Crystal; Space group; Theory; Remark; Formation energy [eV/atom]; experiment
PtIrSi; #216; hybrid DFT (HSE06); -; -0.84; -
dimagnesium silicate (Mg2SiO4); #164; DFT (LDA); doubtful: it includes the strain energy of another functional's geometry; -3.15; Mg2SiO4 (forsterite, Pnma): formation enthalpy = -2176.9 kJ/mol, or -3.2232 eV/atom (298 K)
Co2NbMg; #123; PET-OMat-S (machine-learned potential); -; -0.07; -
NbWIr2; Pmmm; RPA@r²SCAN; -; -0.42; -
MgSrO2; #152; AM05; -; -2.67; -
Ag5Au2; #12; AM05; doubtful: it includes the strain energy of another functional's geometry; -0.03; -
ordered In0.5Al0.5P0.75Sb0.25; #8; r²SCAN+SOC; doubtful: it includes the strain energy of another functional's geometry; -0.44; -
Zn2SrCl4F2; #12; DFT-PBEsol; -; -1.95; -
ThAg2Rb2O4; #12; hybrid DFT (HSE06); -; -1.72; -
Hf2TeSe; Pc; RPA@r²SCAN; -; -0.93; -
V2Ta2CN; #6; hybrid DFT (HSE06); doubtful: it includes the strain energy of another functional's geometry; -0.80; -
Ge2TeSe6; #12; r²SCAN+rVV10; -; -0.10; -
Sc2NiO; #160; r²SCAN+rVV10; -; -1.63; -
ScZrTi2P2; I4mm; hybrid DFT (HSE06); -; -1.28; -
ScAsO4; Pbcn; DFT (r2SCAN); -; -2.40; -
ordered In0.5Ga0.25Al0.25As; #115; DFT (LDA); -; -0.28; -
Ag2CaGeSi; #107; DFT (LDA); -; -0.38; -
AuRb3I4; #65; DFT (LDA); doubtful: it includes the strain energy of another functional's geometry; -1.25; -
Ga2Ni3Y; #65; LAK; doubtful: it includes the strain energy of another functional's geometry; -0.46; -
Na2RbAs; #225; RPA@r²SCAN; doubtful: it includes the strain energy of another functional's geometry; -0.49; -
Au4V; #12; hybrid DFT (HSE06); -; -0.19; -
Al3Rh5; #65; hybrid DFT (HSE06); -; -0.96; -
MgHgSn2P4; I-4; PET-MAD-S 1.6 (machine-learned potential); -; -0.21; -
PtHfSSe3; #6; r²SCAN+D3(BJ); -; -0.97; -
InAlPSb; P21/m; OFR2; -; -0.14; -
CdSn3O4; Amm2; r²SCAN+rVV10; doubtful: it includes the strain energy of another functional's geometry; -1.37; -
Cu4CaSb2; #166; DFT-PBEsol; -; -0.25; -
Ti5Rh4Ru; #123; SevenNet-0 (machine-learned potential); doubtful: it relaxed to a cell whose proportions differ from the given one's by over 8%; -0.80; -
ordered Sn0.5GeSi1.5N4; #166; PET-OMat-S+D3(BJ) (machine-learned potential); -; -0.57; -
PtLaAsO6; #149; hybrid DFT (HSE06); -; -1.84; -
ordered AlP0.4As0.2Sb0.4; #119; hybrid DFT (HSE06); -; -0.48; -
AuK5I2Br2; #8; BLYP; doubtful: it includes the strain energy of another functional's geometry; -1.51; -